{"compound": "Ca2AgZn2P3", "space_group": "P6_3/mmc, hexagonal", "system": "Ge-for-P substitution (Ge_P) (4-fold site), 1 out of 18", "method": "r2SCAN meta-GGA", "theoretical gap between filled and empty levels [eV]": 0.000}